First-principles data

Al$_{2}$As$_{3}$In$_{2}$P (space group Pm)
functional: HSEsol
remark: doubtful: it includes the strain energy of another functional's geometry
energy of mixing ΔE$_{mix}$ (reference states: In$_{4}$PAs$_{3}$ and Al$_{4}$PAs$_{3}$, both in space group Pm): 6.767 meV per atom